- SnPO3F [P21/c]: r2SCAN+rVV10 elastic constant (C46) 1.7 GPa
- Li3Ni2SbO6 [C2/m]: r2SCAN+U elastic constant (C46) -18.5 GPa
- Ba2NiIrGa6 [R-3m]: r²SCAN elastic constant (C11) 130 GPa, elastic constant (C12) 57.5 GPa, elastic constant (C13) 52.4 GPa, elastic constant (C33) 119 GPa, elastic constant (C44) 51.5 GPa, elastic constant (C14) -21.9 GPa
- Ca1 Cu1 F1 S1 [No. 129]: r²SCAN elastic constant (C11) 163 GPa, elastic constant (C12) 38.6 GPa, elastic constant (C13) 57.4 GPa, elastic constant (C33) 116 GPa, elastic constant (C44) 41.4 GPa, elastic constant (C66) 30.7 GPa
- SbN2F5 [Immm]: r2SCAN+rVV10 elastic constant (C11) 159 GPa, elastic constant (C12) 6.4 GPa, elastic constant (C13) 4.9 GPa, elastic constant (C22) 14.5 GPa, elastic constant (C23) 3.4 GPa, elastic constant (C33) 18.5 GPa
- Y3 Zr4 [No. 176]: r²SCAN elastic constant (C11) 97.3 GPa, elastic constant (C12) 49.4 GPa, elastic constant (C13) 43.7 GPa, elastic constant (C33) 112 GPa, elastic constant (C44) 29.7 GPa
- La6PdZn5 [Cmmm]: r²SCAN elastic constant (C44) 23.3 GPa, elastic constant (C55) 29.1 GPa, elastic constant (C66) 17.0 GPa
- Ag2 Au5 Pd4 [No. 2]: r²SCAN elastic constant (C44) 43.1 GPa, elastic constant (C55) 45.6 GPa, elastic constant (C66) 35.9 GPa, elastic constant (C14) 4.1 GPa, elastic constant (C15) -4.4 GPa, elastic constant (C16) 14.9 GPa
- Ca4Co2NiC5 [C2/m]: r²SCAN elastic constant (C11) 141 GPa, elastic constant (C12) 32.7 GPa, elastic constant (C13) 100 GPa, elastic constant (C22) 176 GPa, elastic constant (C23) 41.7 GPa, elastic constant (C33) 120 GPa
- Cr8 Cu3 Ge1 S16 [No. 160]: r²SCAN elastic constant (C11) 156 GPa, elastic constant (C12) 69.6 GPa, elastic constant (C13) 63.3 GPa, elastic constant (C33) 150 GPa, elastic constant (C44) 34.8 GPa, elastic constant (C14) -4.7 GPa
- I6 K2 O18 Pt1 [No. 148]: r²SCAN elastic constant (C15) 5.6 GPa
- Au1 Ga2 In1 Sr1 [No. 44]: r²SCAN elastic constant (C44) 32.6 GPa, elastic constant (C55) 29.0 GPa, elastic constant (C66) 30.1 GPa